Compound	Symmetry	Case	Method	Result
CsCl-type LiAg	Pm-3m	-	DFT-PBEsol	bulk modulus 49 GPa
Bi2S3 (bismuth sulfide)	-	freestanding sheet	PBE+D3(BJ)	energy of formation -0.4 eV per atom